Task: estimate the DD-RSH-CAM result for Zr on Al's site in CuAu-ordered GaAlAs2 (P-4m2) (an ordered alloy).
Answer: d$_{min}$(Zr–As), q = +1 2.57 Å, Δr(Zr) from the lattice site, q = +1 0.03 Å, d$_{min}$(Zr–As), q = 0 2.60 Å, Δr(Zr) from the lattice site, q = 0 0.04 Å, d$_{min}$(Zr–As), q = -1 2.59 Å and Δr(Zr) from the lattice site, q = -1 0.06 Å